Formula	Case	Functional	Remark	O 1s binding energy (referenced to the vacuum level of the adsorbate-free surface, calibrated to one measured line) [eV]	ΔBE(O 1s) vs. the substrate peak [eV]
monoclinic HfO2(-111) hydroxylated to 2.3 bridged and 2.3 terminal OH groups/nm²	O atom (in C4H13N2OSn; bonded to H and Sn, and to Hf of the surface) of the adsorbed product of the step O-Sn(NMe2)3* + H2O → O-Sn(NMe2)2(OH)* + HNMe2 (earlier: Sn(NMe2)4 binds at O-H and loses NMe2 as HNMe2), at a coverage of 0.76/nm²	PBEsol ΔSCF on r²SCAN+rVV10 geometries	its lab check passed, but had no case like this; the product may have lower forms	537.37	2.03